Computed values

Task: estimate the r²SCAN+rVV10 result for a shorted capacitor of tetragonal (P4mm) BaTiO3 (001) on SrO-ended SrRuO3(001) and under Pt(001) (17 cation planes thick, ending in TiO2, cubic perovskite SrRuO3 and fcc Pt strained to fit the film, abrupt single-domain model, polarized away from the top interface, reached by spontaneous reversal from the opposite polarity) (remark: not checked against measurements; sensitive to spin; a band edge is near the Fermi level in r2SCAN+rVV10, so carriers may spill into the film).
Answer: D at the film center 31.7 μC cm⁻²